Simulation summary

According to PET-OMat-S (machine-learned potential), an Al5NbTi2(100) slab in #139 (7.8 Å thick film) has a surface energy of 1.58 J/m2.

According to PET-OMAD-S (machine-learned potential), a Ga2AuPtLa(110) slab in #129 (6.6 Å thick film) has a surface energy of 1.02 J/m2.

According to WC, an AlPd4Sc5(101) slab in #123 (9.7 Å thick film) (remark: doubtful: it includes the strain energy of another functional's geometry) has a surface energy of 1.84 J/m2.

At the r2SCAN meta-GGA level, the (100) surface of CsTaSBr4 in C2 (11.3 Å film) (remark: doubtful: it includes the strain energy of another functional's geometry) shows a surface energy of 0.04 J/m2.

At the BLYP level, an InAg2ScO4(10-10) slab in #164 (14.0 Å thick film) (remark: doubtful: it includes the strain energy of another functional's geometry) shows a surface energy of 0.54 J/m2.

At the N12 level, a W4VSi10(001) slab in #69 (11.3 Å thick film) (remark: doubtful: it includes the strain energy of another functional's geometry) shows a surface energy of 2.76 J/m2.

According to DFT (PBEsol), a GdOCl(100) slab in #129 (3.9 Å thick film) has a surface energy of 0.46 J/m2.

According to r2SCAN meta-GGA, a PtB(10-10) slab in #164 (13.3 Å thick film) has a surface energy of 1.62 J/m2.

According to HSE06 hybrid DFT, the (010) surface of Sc4NS in C2/m (10.0 Å film) (remark: doubtful: it includes the strain energy of another functional's geometry) has a surface energy of 1.52 J/m2.

At the r2SCAN meta-GGA level, the (110) surface of MgLa2N2 in I4/mmm (10.6 Å film) shows a surface energy of 0.73 J/m2.

According to r2SCAN meta-GGA, a TiZr2HfN2(010) slab in #38 (15.2 Å thick film) (remark: doubtful: it includes the strain energy of another functional's geometry) has a surface energy of 2.38 J/m2.

At the TM level, an Au2CaSi2(100) slab in #139 (10.8 Å thick film) (remark: doubtful: it includes the strain energy of another functional's geometry) shows a surface energy of 1.19 J/m2.

According to SOGGA, a Zn2Ca3Si4(010) slab in #12 (8.2 Å thick film) (remark: doubtful: it includes the strain energy of another functional's geometry) has a surface energy of 1.16 J/m2.

At the PET-OMat-S (machine-learned potential) level, a FeTaSi(100) slab in #62 (6.1 Å thick film) shows a surface energy of 2.97 J/m2.

At the r2SCAN+SOC level, a SnCdPbTe3(010) slab in #44 (12.6 Å thick film) (remark: doubtful: it includes the strain energy of another functional's geometry) shows a surface energy of 0.15 J/m2.

According to r2SCAN meta-GGA, a Pd3Ir2(10-11) slab in #166 (9.4 Å thick film) has a surface energy of 2.21 J/m2.

According to r2SCAN meta-GGA, the (110) surface of NiCu3 in P4/mmm (7.1 Å film) has a surface energy of 1.97 J/m2.

According to DFT (PBEsol), the (101) surface of V4SiSb2 in I4/mcm (6.3 Å film) has a surface energy of 1.85 J/m2.

According to r2SCAN meta-GGA, the (010) surface of MgZn4Se4Te in Imm2 (6.1 Å film) has a surface energy of 0.44 J/m2.

At the r2SCAN meta-GGA level, a TiLi2N2(11-20) slab in #164 (7.6 Å thick film) shows a surface energy of 1.86 J/m2.

At the PET-OMat-S (machine-learned potential) level, a Ta4HfSi3(101) slab in #140 (4.5 Å thick film) shows a surface energy of 1.95 J/m2.

At the BLYP level, the (010) facet of paolovite (SnPd2) (6.5 Å thick film) (remark: doubtful: it includes the strain energy of another functional's geometry) shows a surface energy of 0.58 J/m2.

At the r2SCAN meta-GGA level, a RhSr3N3(0001) slab in #176 (7.9 Å thick film) shows a surface energy of 0.76 J/m2.

According to HSE06 hybrid DFT, a SnLaMg2Ge(100) slab in #107 (11.0 Å thick film) (remark: doubtful: it includes the strain energy of another functional's geometry) has a surface energy of 1.05 J/m2.